{"compound": "Co5B16", "space_group": "Pmma", "method": "DFT-r2SCAN", "crystal density [g cm⁻³]": 5.17, "energy relative to competing phases [meV per atom]": 30, "cohesive energy [eV atom⁻¹]": 5.95, "total density of states (TDOS) at EF [per eV per atom]": 0.20}
{"compound": "BiGeTe3", "space_group": "No. 148", "method": "optB86b-vdW", "crystal density [g cm⁻³]": 6.59, "energy relative to competing phases [meV per atom]": 9}
{"compound": "HfP2S6", "space_group": "No. 43", "method": "DFT-r2SCAN", "crystal density [g cm⁻³]": 2.89, "energy relative to competing phases [meV per atom]": -34, "cohesive energy [eV atom⁻¹]": 4.22}
{"compound": "ZnV3O7", "space_group": "No. 62", "method": "r2SCAN+U", "crystal density [g cm⁻³]": 4.09, "energy relative to competing phases [meV per atom]": 37}